Calculated properties

[r2SCAN on HSE06 geometries] ferroelectric orthorhombic hafnia, titanium substitutional on hafnium, charge -1, spin 1/2, about C1 symmetry, nucleus: Hf with 7 O at 2.05 to 2.29 Å, 3.37 Å from the atom with the most spin (remark: hardly checked against measurements for such a metal; the electron may be partly the host's own; the isotropic part lacks core polarization): isotropic hyperfine coupling constant of ¹⁷⁷Hf = 6.79 MHz, ¹⁷⁷Hf dipolar HFC A_dip (A∥ = A_iso + 2A_dip) = -0.20 MHz
[r2SCAN on HSE06 geometries] 2H-aluminum nitride, sulfur–hafnium complex (S_N–Hf_Al), charge +1, spin 1/2, about Cs symmetry, nucleus: Al with 3 N at 1.85 to 1.86 Å and 1 S at 2.21 Å, 3.83 Å from the atom with the most spin: quadrupole coupling constant CQ(²⁷Al) = 10.7 MHz, net spin within the atom's Voronoi cell = 0.026 electrons
[DD-r2SCAN + one-dimensional multiphonon theory with HSE06 coupling] diamond cubic silicon [Fd-3m, cubic], substitutional oxygen, total spin moment of 0 μB in the 0 charge state and 1 μB in the -1 charge state (remark: it has rearranged away from the named sites; such values missed their lab check badly, and real capture can be far faster): direct multiphonon-emission cross section for conduction-band electron capture at 300 K, q = 0 = 1.4e-15 cm²
[binary-encounter-Bethe (BEB) theory on Hartree-Fock orbitals with an ωB97M-V threshold] gaseous YCl2(NHtBu), name: (tert-butylamido)dichloroyttrium (remark: not checked against measurements): kiz (Maxwellian, Te = 2 eV) = 4.9e-16 m³/s, kiz (Maxwellian, Te = 3 eV) = 4.2e-15 m³/s, kiz (Maxwellian, Te = 5 eV) = 2.9e-14 m³/s, kiz (Maxwellian, Te = 10 eV) = 1.5e-13 m³/s
[DD-PBE0 on HSE06 geometries] zinc-blende gallium arsenide [F-43m, cubic], zinc–gallium complex (Zn_Ga–Ga_As), charge 0, spin 1/2, about Cs symmetry, nucleus: Ga with 4 As at 2.45 to 2.46 Å, 6.16 Å from the atom with the most spin, mean of 2 alike (remark: probably depends on the cell's size): net spin within the atom's Voronoi cell = 0.016 electrons
[RPBE ΔSCF on r2SCAN+rVV10 geometries] clean (111) surface of copper, surface Cu atom (bonded to 9 Cu, and to O of the adsorbate; 0.1 Å above the adsorbate-free surface's top heavy atom; one of 3 alike) beside intact adsorbed Ge(OMe)4, coverage 1.14 × 10¹⁴ cm⁻² (remark: its lab check passed, but had no case like this; at best metastable, as a reacted form is lower): Cu 2p3/2 binding energy (referenced to the Fermi level, calibrated to one measured line) = 932.39 eV, copper 2p3/2 core-electron binding energy shift (ΔCEBE) from the same level in the substrate = -0.42 eV
[HSE06 ΔSCF on r2SCAN+rVV10 geometries] pristine wurtzite ZnO(10-10), surface O atom (bonded to 4 Zn; 0.1 Å below the adsorbate-free surface's top heavy atom) beside reacted NF3 (split into FN (on O) and 2 × F (on Zn)), coverage 0.75 × 10¹⁴ cm⁻² (remark: its lab check passed, but had no case like this; other products may be lower): O 1s BE (vs. E_vac of the adsorbate-free surface, one-point calibration to experiment) = 534.94 eV, oxygen 1s core-electron binding energy shift (ΔCEBE) from the same level in the substrate = -0.43 eV
[LAK with a full core hole on r2SCAN geometries] amorphous In-Ga-Zn oxide (In:Ga:Zn = 5:1:3), O atom (of a hydroxyl; neighbours Ga at 1.97 Å (which has 4 O), In at 2.16 Å (5 O), Zn at 2.35 Å (5 O); H at 0.994 Å; 0.99 Å from the defect) at interstitial H (charge +1; as a hydroxyl; nearest metals Ga at 2.3 Å, In at 2.5 Å, Ga at 2.8 Å, In at 2.9 Å and Zn at 3.0 Å) (remark: such values missed their lab check; a learned potential made the glass; includes a lasting rearrangement of the glass): defect-induced shift of the same atom's O K-edge onset = 1.67 eV, ΔE_centroid (O K-edge XAS, relative to the same atom without the defect) = 1.10 eV
[HSE06 on r2SCAN geometries] amorphous oxide of Ga and Zn in the atomic ratio 2:1, nearest metal to an H on metal at interstitial H (charge -1) (remark: such values missed their lab check; a learned potential made the glass; some sites include a lasting rearrangement of the glass; most sites probably have a lower form): ⁶⁷Zn QCC magnitude (C_Q), avg. of 8 sites where the metal is Zn = 22.7 MHz, 8-site minimum of the magnitude of C_Q = eQV_zz/h for Zn-67 where the atom in question is Zn = 12.3 MHz, upper end of the range of ⁶⁷Zn C_Q magnitudes across 8 sites occupied by zinc = 57.8 MHz, 1σ scatter of absolute ⁶⁷Zn C_Q values over 8 sites occupied by Zn = 15.0 MHz, ⁷¹Ga nuclear quadrupole coupling constant C_Q (mean absolute value, 24 sites with Ga in that position) = 21.6 MHz, minimum absolute ⁷¹Ga quadrupolar coupling constant C_Q among 24 sites where that atom is Ga = 10.1 MHz
[r2SCAN+rVV10 on r2SCAN geometries] oxygen-modified β-Si3N4(10-10) (formerly bare, 2 N substituted by 3 O, 3.0 per nm²), recoil ejection of Si from the surface, out-of-plane outward kick to Si, surface bonds 2 Si-N and 2 Si-O, 0.88 Å below the highest atom, 1.32 nm² cell, T 0 K (remark: not checked against measurements): neutral Si removal energy at frozen geometry = 17.18 eV
[PBEsol with a finer k-mesh on r2SCAN+rVV10 geometries] short-circuited W(110)/Pca2_1-Hf0.5Zr0.5O2(001)/W(110) heterostructure, 8 cation planes thick, ordered alloy, bcc W strained to fit the film, abrupt single-domain model, polarization counted from cubic fluorite, with 1/2 O removed for each outermost cation at its top interface, at the bottom electrode (remark: the same calculation in r2SCAN+rVV10 missed its lab check; includes any change in the interface's bonding): n-type SBH difference between polarization states (away from minus toward the electrode) = -0.52 eV
[RPBE//rev-vdW-DF2] RuO4 on CH3-precovered Ru(0001) (5.9 CH3/nm²), surface cell area 1.02 nm² (remark: the same calculation in rev-vdW-DF2 missed its lab check on clean surfaces; an adsorbed state may be short-lived; it may split as it lands; a ligand has nearly left the adsorbed molecule): E_ads − E_ads(clean surface), positive if weaker = 1.36 eV
[detailed balance with unit sticking on rev-vdW-DF2] CH3OH on Al-terminated NiAl(100) (remark: this method missed its lab check on binding energies): log10 of the rate constant for desorption in s⁻¹ at 200 °C = 5.8, log10 of the rate constant for desorption in s⁻¹ at 300 °C = 7.6, log10 of the rate constant for desorption in s⁻¹ at 400 °C = 8.8
[rev-vdW-DF2] CH3CHCHC on the mixed aluminum/ruthenium-terminated RuAl (110) surface: shortest adsorbate-to-substrate C–Ru bond distance = 1.89 Å, shortest adsorbate-to-substrate C–Al bond distance = 2.43 Å, longest intra-adsorbate C-C bond length = 1.50 Å, length of the longest C-H bond within the adsorbed species = 1.10 Å
[PBEsol] HfO2:Er (Pca2₁, 6.25% cation-site substitution, 1.56% of O sites vacant for charge balance), ε = -2% (biaxial), (001) film, Hf30Er2O63 SQS supercell, uniform P reversal, oxygen moving across the cation planes via a Pbcm structure (remark: the same calculation in r2SCAN+rVV10 missed its lab check; real films switch at far lower fields): forward-switching intrinsic Ec, from the steepest gradient of the energy–polarization path = 21.5 MV/cm, Ec,int from the path's maximum slope, backward direction = 21.6 MV/cm
[r2SCAN with half a core hole] a-InGaZnO (In:Ga:Zn = 3:1:2), O atom (neighbours Ga at 1.81 Å (which has 4 O), In at 2.07 Å (6 O), In at 2.14 Å (6 O)), non-defective cell, melt-quench realization 6, spectrum broadened by 1 eV, photon energies calibrated using the experimental ZnO peak (remark: such values missed their lab check; a learned potential made the glass): O K-edge onset energy (σ = 0.25 Mb) = 531.95 eV, O K-edge XAS centroid (528–548 eV) = 538.93 eV, 1st peak energy in O K-XANES (of 2 peaks) = 535.9 eV, O K-edge NEXAFS peak energy (2nd peak out of 2) = 540.0 eV
[r²SCAN] amorphous Ga-Zn oxide (Ga:Zn = 5:1), O atom (bonded to 3 Ga; 3.35 Å from the defect) at an O vacancy holding two H (charge +2; as one H on metal and a hydroxyl; the missing O was bonded to 2 Ga and 1 Zn; nearest metals Ga at 1.8 Å, Ga at 2.1 Å, Zn at 2.5 Å, Ga at 2.9 Å and Ga at 3.1 Å) (remark: not checked against measurements; a learned potential made the glass; without the cell's charged background, about 0.2 eV higher per unit of positive charge; with the core hole its sign may differ): initial-state oxygen 1s core-electron binding energy minus its mean value in the film without defects = 0.15 eV, O 1s BE shift (initial state only, same atom, defective minus pristine) = 0.03 eV
[PBEsol] a single W adatom on Pd(100): shortest distance to an Pd atom at the transition state of the lowest-barrier hop = 2.24 Å, zTS − z_top(clean) for the lowest-barrier hop = 1.41 Å, Bader charge at the transition state for the most favourable hop = 0.77 e, magnitude of the adatom's Hirshfeld magnetic moment (spin only) at the easiest hop's transition state = 1.15 μ_B
[r2SCAN ΔSCF on HSE06 geometries] amorphous SiO2 with a monoclinic HfO2(001) overlayer, O atom (bonded to 2 Si at 1.60 to 1.61 Å with an angle of 145°; 7.5 Å from the defect's centre; 4.9 Å into the amorphous SiO2 from the other interface) at interstitial H (charge +1; 1.3 Å into the amorphous SiO2 from the interface) in a stack (remark: atoms' shifts narrowly missed their lab check; one small model of the interface): O 1s binding energy shift with respect to the same atom without the defect = 0.16 eV
[r2SCAN with HSE06 band edges] InAl3As4 (indium aluminum arsenide) [P-43m, cubic], nitrogen substitutional on arsenic, chemically ordered alloy, growth conditions giving the lowest formation energy, Δμ(N) = -2.01 eV, Δμ(As) = 0 eV with respect to elemental N and As (remark: not checked against measurements): defect formation energy at the valence band maximum (q = 0) = 2.51 eV, defect formation energy at the valence band maximum (q = -1) = 4.70 eV, defect formation energy at the valence band maximum (q = -2) = 6.71 eV, formation energy with the Fermi level at midgap = 2.51 eV
[HSE06-D3(BJ)//r2SCAN+rVV10 with a CCSD(T) cluster correction] α-quartz SiO2(0001) surface with 9.7 F atoms/nm², etch step (*O)SiF3 + CH3F(g) → *OCH3 + SiF4(g) (CH3F breaking the last Si-O back bond; once the site has reacted with 1 HF), 1.44 nm² surface cell (remark: not checked against measurements; other bonds change too): overall reaction energy (isolated reactants to isolated products) = -0.17 eV, ΔE (separated reactants → adsorbed products) = -0.35 eV, energy required to desorb the volatile reaction product = 0.18 eV
[r²SCAN] amorphous oxide of In and Zn in the atomic ratio 1:3, In atom (bonded to 5 O at 2.09 to 2.28 Å), melt-quench model no. 5, without defects (remark: such values missed their lab check, which had only other elements; a learned potential made the glass): C_Q (e²qQ/h) of ¹¹⁵In = 168 MHz, η (EFG) = 0.54
[HSE06] argutite (germania), silver substitutional on germanium, total spin moment of 0 μB in the +1 charge state and 1 μB in the 0 charge state, with a metastable structure in the +1 charge state (remark: such barriers missed their lab check, and real ones can be far lower): nonradiative electron capture barrier in the Marcus approximation, charge state +1 before capture = 1.22 eV, classical hole capture barrier at charge 0 from the configuration coordinate diagram = 0.00 eV, Marcus-theory energy barrier to hole capture, initial charge 0 = 0.00 eV
[HSE06] anatase titanium dioxide [I41/amd, tetragonal], nickel substitutional on titanium, charge -2, spin 1, about D2d symmetry, nucleus: O with 2 Ti at 1.86 to 1.87 Å and 1 Ni at 2.09 Å, 2.09 Å from the atom with the most spin, mean of 2 alike: p contribution to the site's PAW-sphere spin magnetisation = 0.035 electrons
[r²SCAN] O_i near the a-HfO2/a-InGa3Zn2O8 interface, a-InGa3Zn2O8, 1.0 Å from interface 2, neighbours 1 Hf + 1 In + 2 O at q = +2, 2 Hf + 1 In at q = -2 (remark: one site in one model; shallow levels aren't counted; the defect moves or rebonds away from this site): equilibrium charge state for EF = E_VBM of a-InGa3Zn2O8 = 1 e, defect charge state with the Fermi level at the conduction band edge of amorphous InGa3Zn2O8 = -2 e
[transition-state theory on rev-vdW-DF2 on r2SCAN+rVV10 geometries] one O atom on free-standing monolayer h-BN, 21.8° tilt grain boundary (pentagons and heptagons, B–B bonds), relaxed defect asymmetric between its two sides, one designated the upper (remark: not checked against measurements; bonds of the sheet break open; only between two bound sites, not for getting free; leaving the opening costs more; rough, by a factor of ten or more; no tunnelling): log10 k in s⁻¹ for penetration from the landing site, arrival from above, 25 °C = -24.3, log10 k in s⁻¹ for penetration from the landing site, arrival from above, 400 °C = -3.5
[harmonic transition-state theory on RPBE//rev-vdW-DF2] the reaction Mo(CH2CHCH2)Cp(CO)2* + H* → MoCp(CO)2* + CH3CHCH2* on Mo(111) (remark: the saddle is only one stage's, and another may be higher; the barrier may be far too high, as the path may not begin at the reactant's lowest pose; DFT didn't follow the whole path): log10(kf/s⁻¹) at 200 °C, per site at unit coverages = 1.2, log10(kf/s⁻¹) at 300 °C, per site at unit coverages = 3.4, log10(kf/s⁻¹) at 400 °C, per site at unit coverages = 4.9, log10 of the reverse rate coefficient in s⁻¹ per surface site at 300 °C, for unit coverages of the reacting species = 1.1
[r²SCAN] amorphous oxide of In and Ga in the atomic ratio 1:1, In atom (bonded to 6 O; 3.22 Å from the defect) at interstitial H (charge +1; as a hydroxyl; nearest metals Ga at 2.4 Å, Ga at 2.5 Å, Ga at 2.5 Å, Ga at 2.6 Å and In at 3.2 Å) (remark: not checked against measurements; a learned potential made the glass; without the cell's charged background, about 0.2 eV higher per unit of positive charge; with the core hole its sign may differ): initial-state indium 1s core-electron binding energy minus its mean value in the film without defects = -0.38 eV, In 1s BE shift (initial state only, same atom, defective minus pristine) = 0.19 eV
[G0W0@ωB97X-D3(BJ)//ωB97X-D3(BJ)] gaseous CoCl(NH2), name: amidochlorocobalt (remark: not checked against measurements): vertical ionization energy from occupied level 7 (counted from the HOMO, degenerate levels as one) = 11.2 eV, vertical ionization energy from occupied level 8 (counted from the HOMO, degenerate levels as one) = 11.7 eV, vertical ionization energy from occupied level 9 (counted from the HOMO, degenerate levels as one) = 11.8 eV, vertical ionization energy from occupied level 10 (counted from the HOMO, degenerate levels as one) = 12.0 eV, vertical ionization energy from occupied level 11 (counted from the HOMO, degenerate levels as one) = 12.3 eV, vertical ionization energy from occupied level 12 (counted from the HOMO, degenerate levels as one) = 13.1 eV
[r2SCAN on r2SCAN+rVV10 geometries] non-crystalline Sc2O3, one He atom, at one cell's bottleneck, in a ring of 4 Sc and 4 O atoms, centred 1.5 Å from the nearest atom of the undisturbed glass, closest contact He to O 2.04 Å (remark: not checked against measurements; a learned potential made the glass): bottleneck energy of the easiest permeation path through the glass, relative to the permeant in vacuum = 1.42 eV, Ea for diffusion (highest transition state on the easiest route through the glass vs. the most stable site) = 0.89 eV
[HSE06 ΔSCF on r2SCAN geometries] HfZrO4 [Pc], F on O's site next to Y on Zr's site, polar orthorhombic phase, Hf and Zr in alternate (001) planes, charge -2, on the O site with 2 Zr at 2.04 to 2.16 Å and 1 Hf at 2.13 Å, atom: Zr with 6 O at 2.10 to 2.42 Å and 1 F at 2.32 Å, 2.3 Å from the defect (remark: such values missed their lab check, which had only other elements): Zr 3d core-level shift relative to the perfect crystal = -2.45 eV
[r2SCAN+rVV10 with HSE06 band edges] Al4Sb3As [P-43m], Zn on Al's site, an ordered alloy (remark: spin-orbit coupling matters here, and is left out; may be too deep; only probably shallow; this method missed its lab check): (-1/0) CTL above the VBM = 0.13 eV, (-1/0) CTL below the CBM = 1.29 eV